## Fe<sub>2</sub>CoAl<sub>2</sub>Ga<sub>2</sub> in Fmmm, superlattice, 1/1 stacking
PET-OMat-S (machine-learned potential) results
Debye temperature from elastic constants: 529.1 K